Computed values

Task: estimate the DFT-r2SCAN result for ordered Ga$_{0.25}$Al$_{0.75}$ in I4/mmm, no. 139.
Answer: electron occupation of the 4s subshell per gallium atom 1.1, normalized first moment of the occupied Ga 4s projected density of states about E$_F$ -5.90 eV, electron occupation of the 4p subshell per gallium atom 2.1, normalized first moment of the occupied Ga 4p projected density of states about E$_F$ -4.47 eV, electron occupation of the 3p subshell per aluminum atom 2.0 and normalized first moment of the occupied Al 3p projected density of states about E$_F$ -4.71 eV

Task: estimate the DFT-r2SCAN result for ZrOF$_2$ in Pnna, no. 52.
Answer: electron occupation of the 4d subshell per zirconium atom 1.6, VBM-referenced center of mass of the occupied Zr 4d partial DOS -2.99 eV, electron occupation of the 2p subshell per oxygen atom 4.8, VBM-referenced center of mass of the occupied O 2p partial DOS -1.25 eV, electron occupation of the 2p subshell per fluorine atom 5.6 and VBM-referenced center of mass of the occupied F 2p partial DOS -3.37 eV

Q: What does DFT-r2SCAN give for BaGeF$_6$ in R$\bar{3}$, no. 148?
A: The mean Ba Bader volume is 22.9 Å3, the mean Ge Bader volume is 5.4 Å3 and the mean F Bader volume is 13.5 Å3.

Task: estimate the DFT-r2SCAN result for ZrCoIr$_2$ in P4/mmm, no. 123.
Answer: N(E$_F$) including spin-orbit coupling 0.64 per eV per atom and atomisation energy per atom including spin-orbit effects 6.32 eV/atom

Task: estimate the DFT-r2SCAN result for HfNiPd in Amm2.
Answer: L* (CIELAB colour) 76, a* value 1, colour coordinate b* 3 and CIE 1976 a,b chroma 3

Task: estimate the DFT-r2SCAN result for Rb$_5$OsO$_6$ in C2/m, no. 12.
Answer: hull distance 0.0 meV per atom, E$_{coh}$ per atom 3.89 eV/atom, ρ 5.22 g/cc and energy of formation including the spin-orbit interaction -1.481 eV/atom

Task: estimate the DFT-r2SCAN result for ZrCoNiAl in F$\bar{4}$3m, no. 216.
Answer: closest Co–Al contact distance 2.64 angstrom and closest Zr–Ni contact distance 2.64 angstrom

Task: estimate the DFT-r2SCAN result for monoclinic RbH$_2$PO$_4$ in P2$_1$/c, no. 14.
Answer: electron effective mass m* 0.51 m_0